{"formula": "AlInPd6Ba2", "sg": "C2/m, #12", "xc": "r²SCAN", "In NQCC (absolute value) [MHz]": 433, "In NQR frequency ν_NQR (highest line) [MHz]": 72.0, "EFG Vzz (Al) [×10²¹ V/m²]": -4.31, "EFG asymmetry (Al)": 0.05, "Al NQCC (absolute value) [MHz]": 15.3, "Al NQR frequency ν_NQR (highest line) [MHz]": 4.58}
{"formula": "Ti2Cu2La2Ba2O11", "sg": "P4/mmm, #123", "xc": "r2SCAN+U", "Cu NQCC (absolute value) [MHz]": 61.4, "Cu NQR frequency ν_NQR (highest line) [MHz]": 30.7, "EFG Vzz (Ti) [×10²¹ V/m²]": -4.05, "EFG asymmetry (Ti)": 0.00, "Ti NQCC (absolute value) [MHz]": 24.2, "Ti NQR frequency ν_NQR (highest line) [MHz]": 5.19}